Computed values

Within r2SCAN, Hf3Co3GeSi2 [P-6] is found to have a heat of formation of -0.71 eV atom⁻¹. orthorhombic Ag8In2SnPbSb4 [Cmmm] was studied in r2SCAN, where its heat of formation equals 0.17 eV atom⁻¹. Within PBEsol, orthorhombic Fe5Ga3 [Cmmm] is found to have a heat of formation of -0.13 eV atom⁻¹. Within HSE06, double perovskite Ba2LuRuO6 (P-1 symmetry prior to optimization) (remark: not the ground state) is found to have a heat of formation of -2.60 eV atom⁻¹. CoPdAuAgSn4 [Cm] was studied in PET-OMat-S (machine-learned potential), where its heat of formation equals -0.18 eV atom⁻¹. orthorhombic Ca2Rh2Zn [Immm] was studied in HSE06, where its heat of formation equals -0.53 eV atom⁻¹. Within LDA, Sr4GeS5 [I4/m] (remark: doubtful: it includes the strain energy of another functional's geometry) is found to have a heat of formation of -2.01 eV atom⁻¹. Within PET-OMAD-S (machine-learned potential), MgHg6Te7 [R3m] is found to have a heat of formation of -0.23 eV atom⁻¹. orthorhombic Sc2TaN3O [Immm] was studied in HSE06, where its heat of formation equals -1.58 eV atom⁻¹. monoclinic CsHgAlP2 [C2/m] was studied in LDA (remark: doubtful: it includes the strain energy of another functional's geometry), where its heat of formation equals -0.30 eV atom⁻¹. Within PBEsol, orthorhombic Y2ScGaN4 [Pmm2] is found to have a heat of formation of -1.42 eV atom⁻¹. Within BEEF-vdW, rhombohedral Ag2IrCl6 [R-3] is found to have a heat of formation of -0.59 eV atom⁻¹. Within PET-OMAD-S (machine-learned potential), Mg4ZnSeTe4 [I-4m2] is found to have a heat of formation of -0.81 eV atom⁻¹. Within PET-OMAD-S (machine-learned potential), rhombohedral Sn5Si2C7 [R3m] (remark: doubtful: it includes the strain energy of another functional's geometry) is found to have a heat of formation of 0.70 eV atom⁻¹. Ga5AlN2As4 [P3m1] was studied in PBEsol, where its heat of formation equals -0.15 eV atom⁻¹. orthorhombic HfPtGe [Pnma] was studied in r2SCAN, where its heat of formation equals -0.98 eV atom⁻¹. CaLaGaPb [Amm2] was studied in r2SCAN, where its heat of formation equals -0.68 eV atom⁻¹. tetragonal Ge2SSe [P4/mmm] was studied in LDA, where its heat of formation equals -0.26 eV atom⁻¹. tetragonal FePd6Pt [P4/mmm] was studied in PET-OMat-S (machine-learned potential), where its heat of formation equals -0.08 eV atom⁻¹. Hg2Mg2STe3 [Pmmm] was studied in MACE-MPA-0 (machine-learned potential), where its heat of formation equals -0.47 eV atom⁻¹. Within PBEsol, rhombohedral Fe2Co2Ga [R-3m] is found to have a heat of formation of -0.16 eV atom⁻¹. tetragonal Mg4S2SeTe [P-4m2] was studied in PET-OMAD-S (machine-learned potential), where its heat of formation equals -1.19 eV atom⁻¹. monoclinic YAuSn2S4 [P2/m] was studied in PBEsol, where its heat of formation equals -0.75 eV atom⁻¹. trigonal Sc3As2Se [P-3m1] was studied in r2SCAN, where its heat of formation equals -1.73 eV atom⁻¹.